heavily Pb-doped 4H-SiC (P6_3mc) with 2.78% substitution on the C sublattice (1.3×10²¹ cm⁻³), periodic supercell, dopant charge state q = 0, h site next to 4 Si, undoped r2SCAN cell parameters, site point group 3m, SOC not included / LAK on r²SCAN geometries (remark: not checked against measurements; another form is close in energy, and other methods may prefer it) / free carriers per dopant in the host bands: 0.00
gaseous Pd(NH2)(acac), name: (acetylacetonato)(amido)palladium / ωB97M-V without VV10//ωB97X-D3(BJ) / dipole moment: 2.83 D
cubic diamond (C), Sn_C–Al_C pair, charge 0, spin 1/2, about Cs symmetry, nucleus: C with 4 C at 1.50 to 1.62 Å and 1 Al at 2.11 Å, 2.98 Å from the atom with the most spin, mean of 2 alike / r²SCAN on HSE06 geometries / net unpaired spin inside the atomic Voronoi polyhedron: 0.000 electrons
amorphous Ga-Zn mixed oxide with a molar Ga-to-Zn ratio of 5:1, O atom (bonded to 3 Ga; 2.49 Å from the defect) at an O vacancy holding one H (charge +1; as H on metal; the missing O was bonded to 3 Ga; nearest metals Ga at 1.6 Å, Ga at 2.0 Å, Ga at 3.0 Å, Ga at 3.1 Å and Zn at 3.3 Å) / HSE06 on r²SCAN geometries (remark: such values missed their lab check; a learned potential made the glass; includes a lasting rearrangement of the glass) / ¹⁷O quadrupolar coupling constant C_Q: 5.62 MHz
a shorted capacitor of monoclinic (P21/c) Hf0.5Zr0.5O2 (001) between Rh(110) electrodes, 8 cation planes thick, ordered alloy, clamped to the polar phase's lattice, twofold axis a along the polar phase's long axis, fcc Rh strained to fit the film, abrupt single-domain model / HSE06 band edges on the r²SCAN+rVV10 line-up (remark: this method missed its lab check) / mean of the top- and bottom-electrode barrier heights for electrons: 1.86 eV / average p-type Schottky barrier height of the two interfaces: 3.59 eV
a free-standing (001) film of 6 cation layers cut from antipolar orthorhombic (Pbca) Hf0.5Zr0.5O2, indexed on a 10.0 × 5.2 × 5.1 Å cell, Hf and Zr in alternate planes, bare, doped with 2 Y for Hf and 1 O vacancy per 53 Å² cell, dopants in the outermost cation layer / r²SCAN+rVV10 (remark: not checked against measurements; includes a lasting rearrangement of the host) / average effective coordination number of Y: 5.1 / average Y bond length: 2.242 Å / average Bader charge of Y: 2.22 e / d_min(Y–Y): 4.11 Å / minimum Y–oxygen vacancy separation: 2.38 Å / mean bond-vector change far from the dopant atoms: 0.02 Å
gallium phosphide (GaP), Va_Ga–Cd_Ga pair, charge -2, atom: Ga with 4 P at 2.36 to 2.63 Å, 3.5 Å from the defect / r²SCAN ΔSCF (remark: such values missed their lab check, which had only other elements; one k-point can split like atoms by about 0.3 eV) / Ga 2p core-level shift (CLS) referenced to the ideal bulk crystal: -0.20 eV / Ga 2p initial-state CLS vs. defect-free bulk: -0.14 eV / screening contribution to the Ga 2p binding-energy shift with respect to the pristine crystal: -0.06 eV
amorphous InGaZnO4, reaction Zn-O + H2S → Zn-SH + H-O of one molecule with one Zn-O bond, at one 1.97 Å bond picked for a low transition state and for a low product, with the attacked Zn bonded to 4 O, and the leaving O to 2 Zn and 2 In at angles of 84°, 113° and 166° to the bond / r²SCAN+rVV10 (remark: not checked against measurements; a learned potential made the glass; other bonds change too; the search is unsure in glasses with a metal) / pre-reactive complex energy relative to the separated reactants (free molecule and empty glass): 0.98 eV